Q: What does DFT-PBEsol give for GaSc2AlN4 [P2/m] (remark: doubtful)?
A: The average electron effective mass is 0.40 m_e.

Task: estimate the DFT-PBEsol result for V₂AsPO₈ [I4̄, #82].
Answer: average electron effective mass 2.10 m_e

Q: What does PBE+D3(BJ) give for orthorhombic SiS₂ (biaxially strained by +2.4% in the (001) plane)?
A: The average electron effective mass is 0.93 m_e.

Task: estimate the DFT-PBE result for lanthanum scandium oxide (LaScO₃) [P3̄m1, #164].
Answer: average electron effective mass 1.75 m_e

Q: What does DFT-PBE give for lanthanum bismuth aluminum oxide (La₂BiAlO₆) [P6̄m2, #187]?
A: The average electron effective mass is 0.59 m_e.

Q: What does DFT-PBEsol give for ZrSiC₂ [R3m, #160]?
A: The average electron effective mass is 0.49 m_e.

Q: What does DFT-PBEsol give for sodium scandium hafnium oxide (NaScHf₂O₆) [Pmm2, #25] (1.5 GPa)?
A: The average electron effective mass is 0.78 m_e.

Q: What does DFT-r2SCAN give for Li₃TaSe₂Te₂ [Cc, #9] (remark: doubtful)?
A: The average electron effective mass is 1.38 m_e.